Simulation summary

crystal; system; theory; result
gaseous Mo(OH)2; name: dihydroxomolybdenum; ωB97X-D3(BJ); "center–ligand internuclear distance R(Mo–O) 1.909 Å; O-Mo-O bond angle 138 °"
gas-phase reaction MoH2Cp2 + Si(OH)(NH2)3 → MoH(OSi(NH2)3)Cp2 + H2; "second reactant: a molecular model of a silanol on nitride; surface modeled: silicon nitride"; ωB97X-D3(BJ); "length of the new molybdenum–oxygen bond in the first reaction product 2.05 Å; first-product Mayer bond order for the newly created Mo–O bond 0.65; partial atomic charge (Hirshfeld) on Mo in product 1 0.51 e; newly formed H–H bond length in the second product 0.76 Å; MBO of the newly formed H–H bond in the second product 1.00"